Simulation summary

* BeSe (beryllium selenide) (space group #136): DFT (r2SCAN) average volume per atom 18.0 A^3/atom
* Fe2CoPtNi2 (space group #99), (110) biaxial strain, ε = -0.8%: DFT (PBEsol) average volume per atom 11.6 A^3/atom
* Ba2Ni2In (space group #166), at a pressure of 4 GPa: DFT (PBEsol) average volume per atom 27.2 A^3/atom
* TiPdNiAl (space group #216): r2SCAN+rVV10 average volume per atom 13.7 A^3/atom